DFT results

[RPBE on r²SCAN+rVV10 geometries] shorted metal-ferroelectric-metal structure of Pca2_1 Hf0.5Zr0.5O2(001) with Mo(110) as top and bottom electrodes, 8 cation planes thick, ordered alloy, bcc Mo strained to fit the film, abrupt single-domain model, polarization counted from cubic fluorite, with Ti in place of all the outermost cations at its top interface, polarized away from the top interface (remark: not checked against measurements): n-type Schottky barrier shift at the top interface with respect to the stoichiometric case = -0.29 eV